{"formula": "rhombohedral AlFeBi₂O₆", "sg": "No. 148", "case": "+2% biaxial strain in the (0001) plane, other dimensions held", "xc": "DFT (PBE)", "mean NN distance [Å]": 2.064, "shortest O–neighbor distance in the first coordination shell [Å]": 1.959, "distance from oxygen to the furthest atom in its first coordination sphere [Å]": 2.104}
{"formula": "tetragonal Ag₃Cu₂Au₃", "sg": "No. 115", "case": "+3% biaxial strain in the (001) plane, other dimensions held", "xc": "DFT (PBE)", "mean NN distance [Å]": 2.897, "shortest Cu–neighbor distance in the first coordination shell [Å]": 2.894, "distance from copper to the furthest atom in its first coordination sphere [Å]": 2.942}